Simulation summary

- Al16Si2B6O37 (space group C2/m, #12): r2SCAN average volume of aluminum atoms by Bader partitioning 3.3 Å^3, average volume of silicon atoms by Bader partitioning 2.7 Å^3, average volume of boron atoms by Bader partitioning 1.5 Å^3, average volume of oxygen atoms by Bader partitioning 14.6 Å^3